DFT results

| crystal | system | method | shortest interfacial C–Pt bond, adsorbate C to surface Pt [Å] | carbon–hydrogen bond length in the adsorbate [Å] |
|---|---|---|---|---|
| CH$_3$ on PtSi(011) (axes b < a < c), Si termination, precovered with 17.7 Pt per nm² | slab cell with a surface area of 1.58 nm² | rev-vdW-DF2 | 2.06 | 1.10 |